First-principles data

Task: estimate the HSE06 on r²SCAN geometries result for an O atom (bonded to 1 In, 1 Ga and 2 Zn; 3.21 Å from the defect) at interstitial H (charge -1; as a hydroxyl; nearest metals Zn at 2.6 Å, Zn at 2.7 Å, In at 2.7 Å, In at 2.9 Å and Zn at 3.4 Å) in amorphous InGaZnO4 (remark: such values missed their lab check; a learned potential made the glass; it may ionize in a larger cell; metals trap two of the electrons, and in HSE06 such forms are almost never as stable as charge +1).
Answer: ¹⁷O NMR quadrupolar coupling parameter C_Q 3.70 MHz